| crystal | space group | method | remark | magnetic moment [μB per atom] |
|---|---|---|---|---|
| orthorhombic CaAgSb | Pnma, #62 | r2SCAN | - | 0.0 |
| orthorhombic SrRhBi | Pnma, #62 | r2SCAN+rVV10 | - | 0.0 |
| monoclinic Na$_3$Mn$_2$Cl$_8$ | C2/m, #12 | r2SCAN+U+rVV10 | - | 0.7 |
| Sc5Se6 | C2/m | r2SCAN | - | 0.0 |
| rhombohedral Ge$_3$Ir$_2$Te$_3$ | R$\bar{3}$, #148 | r2SCAN | - | 0.0 |
| tetragonal RbRhPb$_4$ | I4/mcm, #140 | r2SCAN | - | 0.0 |
| tetragonal Mn$_2$AgZn$_9$ | P4/mmm, #123 | r2SCAN | - | 0.0 |
| hexagonal SrNi$_2$Ir$_3$ | P6/mmm, #191 | r2SCAN | - | 0.0 |
| trigonal BiSb$_2$Te$_3$ | P$\bar{3}$m1, #164 | HSE06 | - | 0.0 |
| tetragonal LiSrN | P4$_2$/mmc, #131 | r2SCAN+rVV10 | - | 0.0 |
| monoclinic Fe$_3$Ni$_8$ | C2/m, #12 | r2SCAN | - | 1.3 |
| orthorhombic Ca$_2$GeO$_4$ | Cmcm, #63 | r2SCAN0 | - | 0.0 |
| LiTaSiO5 | P21/c | r2SCAN | - | 0.0 |
| Li3Cd2In3 | R3m | r2SCAN+rVV10 | - | 0.0 |
| triclinic KCrO$_3$F | P1, #1 | HSE06+D3 | - | 0.0 |
| hexagonal Ca$_3$GeO$_5$ | P6$_3$mc, #186 | r2SCAN | - | 0.0 |
| orthorhombic RbLiBeTe$_2$ | Cmme, #67 | r2SCAN+rVV10 | - | 0.0 |
| triclinic AgCoF$_6$ | P$\bar{1}$, #2 | r2SCAN+U | - | 0.0 |
| weberite-type Y$_3$TaO$_7$ | C222$_1$, #20 | HSE06 | - | 0.0 |
| rubidium mercury tin telluride (Rb₂HgSnTe₄) | I-42m, No. 121 | HSE06 | - | 0.0 |
| ZnAl5 | P4/mmm | vdW-DF3-opt2 | - | 0.0 |
| ZrTiCo | Imma | r2SCAN | the magnetic order is undecided | 0.0 |
| Sc4Te5S | C2/m | r2SCAN+rVV10 | - | 0.0 |
| PrScSi | I4/mmm | r2SCAN | 4f moments left out | 0.3 |
| trigonal Cs$_2$Li$_2$As | P$\bar{3}$m1, #164 | rev-vdW-DF2 | - | 0.0 |
| monoclinic AgTeO$_3$ | P2$_1$/m, #11 | r2SCANh | - | 0.0 |
| orthorhombic CuCdGaS$_3$ | C222$_1$, #20 | r2SCAN+rVV10 | - | 0.0 |
| hexagonal Ba$_3$MgIr$_2$O$_9$ | P6$_3$/mmc, #194 | r2SCAN | - | 0.0 |
| trigonal Ba$_2$IrAu | P$\bar{3}$m1, #164 | r2SCAN | - | 0.0 |
| orthorhombic BaCa$_2$Ge$_4$ | Immm, #71 | r2SCAN | - | 0.0 |
| tetragonal Sr$_2$TaNb$_4$O$_9$ | P4/mmm, #123 | r2SCAN+rVV10 | - | 0.0 |
| HfRu3B | Pm-3m | r2SCAN | - | 0.0 |